| crystal | symmetry | system | method | remark | result |
|---|---|---|---|---|---|
| CaCu2In | Pmma, no. 51 | neutral indium-site vacancy (V(In)), cell size N_atoms = 32 | hybrid DFT (HSE06) | - | density of states within about 0.4 eV of the Fermi energy 0.339 states/eV per atom |
| CaLa3Se4 | Pm-3m, no. 221 | neutral lanthanum-on-calcium antisite (La(Ca)), cell size N_atoms = 32 | r2SCAN+D3(BJ)-ATM | - | density of states within about 0.4 eV of the Fermi energy 0.529 states/eV per atom |
| CoFeSb2Ti2 | R3m, no. 160 | neutral antimony-site vacancy (V(Sb)) (next to 1 Co and 3 Fe), cell size N_atoms = 24 | DFT (r2SCAN) | - | density of states within about 0.4 eV of the Fermi energy 0.295 states/eV per atom |
| InPd | P6/mmm, no. 191 | - | DFT (PBEsol) | - | density of states within about 0.4 eV of the Fermi energy 0.389 states/eV per atom |
| Co8MoTaTi2 | Pmm2, no. 25 | - | DFT (PBEsol) | - | density of states within about 0.4 eV of the Fermi energy 1.491 states/eV per atom; spin polarization near EF -9.33 %; maximum local spin moment 0.383 μB |
| BiCa4OPt | I4mm, no. 107 | neutral calcium-on-bismuth antisite (Ca(Bi)), cell size N_atoms = 35 | r2SCAN+D3(BJ) | - | density of states within about 0.4 eV of the Fermi energy 0.399 states/eV per atom |
| L12 MnPt3 | - | niobium on the manganese site (Nb(Mn)), 1-in-8 replacement | hybrid DFT (HSE06) | doubtful | density of states within about 0.4 eV of the Fermi energy 0.463 states/eV per atom |
| Chevrel-phase Mo6NaSe8 | - | neutral selenium-site vacancy (V(Se)) (next to 4 Mo), cell size N_atoms = 30 | GFN1-xTB (tight binding) | - | density of states within about 0.4 eV of the Fermi energy 0.740 states/eV per atom |
| PS3Se4Y8 | R-3m, no. 166 | neutral interstitial carbon (C(i)), cell size N_atoms = 32 | hybrid DFT (HSE06) | - | density of states within about 0.4 eV of the Fermi energy 0.302 states/eV per atom |
| BaIr2 | P4332, no. 212 | neutral iridium-site vacancy (V(Ir)), cell size N_atoms = 24 | HSE03 | doubtful: the cell's symmetry or starting geometry may have kept it from a lower structure | density of states within about 0.4 eV of the Fermi energy 0.584 states/eV per atom |
| AlIr4La2Sn3 | P-4m2, no. 115 | neutral aluminum-on-iridium antisite (Al(Ir)) (site 3 of 3), cell size N_atoms = 30 | vdW-DF-C09 | - | density of states within about 0.4 eV of the Fermi energy 0.540 states/eV per atom |
| Ag2Ga7Sr3 | C2/m, no. 12 | - | BLYP | - | density of states within about 0.4 eV of the Fermi energy 0.386 states/eV per atom |
| AgAuPdY | I-4m2, no. 119 | - | DFT (PBEsol) | - | density of states within about 0.4 eV of the Fermi energy 0.390 states/eV per atom |
| AlZn7 | C2/m, no. 12 | neutral zinc-site vacancy (V(Zn)) (next to 4 Al and 8 Zn), cell size N_atoms = 32 | OFR2 | - | density of states within about 0.4 eV of the Fermi energy 0.325 states/eV per atom |
| GaIn2Mg7 | P3m1, no. 156 | neutral gallium-site vacancy (V(Ga)), cell size N_atoms = 70 | DFT (PBEsol) | - | density of states within about 0.4 eV of the Fermi energy 0.371 states/eV per atom |
| Cu4Ga6La | P-6m2, no. 187 | lead on the gallium site (Pb(Ga)) (12-fold site), 1-in-18 replacement | DFT (PBEsol) | - | density of states within about 0.4 eV of the Fermi energy 0.332 states/eV per atom |